PBEsol on HSE06 geometries predicts that a substitutional Sc impurity at the Al site next to a substitutional Zr impurity at the Al site (Sc_Al–Zr_Al) in wurtzite aluminium nitride (P63mc, No. 186) (charge 0, spin 1/2, about C1 symmetry, nucleus: Al with 4 N at 1.86 to 1.91 Å, 3.08 Å from the atom with the most spin) has a ²⁷Al nuclear quadrupole coupling constant (NQCC) of 3.37 MHz and a spin density integrated over the atom's Voronoi cell of 0.067 electrons.